| crystal | case | theory | remark | result |
|---|---|---|---|---|
| an adlayer of (CH3)3CN on N-terminated ε-TaN(10-11) | 1.96 nm² cell | rev-vdW-DF2 | - | work function of the adsorbate-covered surface at 0.5 per nm² 4.00 eV; average net Bader charge on each adsorbate at 0.5 nm^-2 -1.02 e; work function of the adsorbate-covered surface at 1.0 per nm² 3.78 eV; average net Bader charge on each adsorbate at 1.0 nm^-2 -0.98 e; work function of the adsorbate-covered surface at 1.5 per nm² 3.65 eV; average net Bader charge on each adsorbate at 1.5 nm^-2 -0.99 e |
| an adlayer of atomic B on Ru(10-11) | 0.93 nm² cell | RPBE//rev-vdW-DF2 | lies above a mixture of thinner and denser layers in rev-vdW-DF2 | adlayer formation energy per adsorbate at 9.7/nm², with gaseous BH3 and H2 as reference states -1.38 eV |
| bare (110)-oriented tungsten surface | surface W atom (bonded to 10 W, and to Hf of the adsorbate; 0.1 Å below the adsorbate-free surface's top heavy atom) beside intact adsorbed Hf(OMe)4, adsorption density 0.88 nm⁻² | RPBE ΔSCF on r2SCAN+rVV10 geometries | its lab check passed, but had no case like this | Fermi-referenced W 4f7/2 XPS binding energy calibrated to a single measured peak 30.79 eV; EB(W 4f7/2) − EB(substrate W 4f7/2) -0.60 eV |
| interstitial N at the coincidence interface of Si-terminated NiSi2(111) with Ti-terminated TiN(111) | one solute atom per 0.88 nm², matched at 7:12 surface cells, rotated by 10.9°, TiN strained by -2.8% and -2.8% | RPBE | the same calculation in r2SCAN missed its lab check; an idealized interface, with no sites tried inside the TiN; the conductor would break within itself first | Δ(2γ_int) per solute atom in the Rice-Wang model, solute on the TiN fracture surface (negative = embrittling) -1.84 eV |
| gaseous CClBrI | name: bromochloroiodomethyl radical | ωB97X-D3(BJ) | - | R_C–Cl 1.694 angstrom; R_C–Br 1.856 angstrom; R_C–I 2.047 angstrom; bond angle ∠(Br–C–Cl) 117 degrees; bond angle ∠(Br–C–I) 119 degrees; bond angle ∠(Cl–C–I) 119 degrees |
| gas-phase dissociative electron attachment e⁻ + SiMe3(StBu) → SiMe2(StBu) + CH3⁻ | - | B2GP-PLYP-D3(BJ)//ωB97X-D3(BJ) | not checked against measurements | thermochemical threshold at 0 K 3.76 eV |
| gas-phase reaction AlMe2(NH2) → AlMe(NH2) + Me | - | a collision-limit estimate on r2SCAN-D4//PBE0-D3(BJ) | not checked against measurements | log10 of an upper bound on the high-pressure rate constant in s⁻¹ at 200 °C -17.3; log10 of an upper bound on the high-pressure rate constant in s⁻¹ at 300 °C -11.0; log10 of an upper bound on the high-pressure rate constant in s⁻¹ at 400 °C -6.7 |
| the third intermediate in the aqueous cleavage of the Si-O bond of SiF3-OSi(OH)3 (a cluster model of SiO2) by HF | 3 further explicit waters, etchant at 1 mol/L, associative path; at this point: adduct | ωB97M-V/SMD//B3LYP-D4 | - | Wiberg bond index of the Si–O bond to the leaving group 0.39; IAO charge on the central Si atom 2.01 e; IAO atomic charge on the departing O atom -0.85 e |
| clean TiN(100) | reaction [C5H7O2]* + Hf(NMe2)4 → NMe2* + [C5H7O2]Hf(NMe2)3* (Hf(NMe2)4 = tetrakis(dimethylamido)hafnium) at a full inhibitor layer of acetylacetone (enol) (bound by Hacac → C5H7O2* + ½ H2; 3.4 per nm²), supercell area of 1.78 nm² | rev-vdW-DF2//r2SCAN+rVV10 | not checked against measurements; from a constrained structure, not a true saddle | TS energy relative to separated reactants 3.27 eV |
| wurtzite Zn0.67Mg0.33O with 8.33% of the anions replaced by Se | zero stress, one Zn32Mg16O44Se4 special quasirandom structure (SQS), single-domain | DFT-PBEsol | the same calculation in r2SCAN+rVV10 missed its lab check | piezoelectric charge constant d33 14.1 pm/V; piezoelectric charge constant d31 -6.6 pm/V; piezoelectric charge constant d15 -11.7 pm/V; thin-film piezoelectric coefficient d33,f along c, substrate-clamped 7.41 pm/V |
| intermediate in the gas-phase formation of RhH(CO)2 and SiHCl3 from RhCl(CO)2 and SiH2Cl2 via ligand exchange | singlet, containing the reactant's Rh–Cl bond and the product's Rh–H bond but no other reacting bond | ωB97M-V//ωB97X-D3(BJ) | not checked against measurements | enthalpy relative to the separated reactants at 298 K -96.6 kJ mol⁻¹ |
| Al in place of one Mo atom 2.3 Å below the Mo/Si-terminated tetragonal MoSi2(110) surface | - | rev-vdW-DF2 | - | Δz of Al from the topmost clean-surface atoms (positive outward) -1.94 angstrom; off-site relaxation distance of aluminum 0.37 angstrom; Al–Si nearest-neighbour distance 2.68 angstrom; Al–Mo nearest-neighbour distance 2.84 angstrom; Bader charge on Al 1.70 e; maximum relaxation distance of any host atom 0.41 angstrom |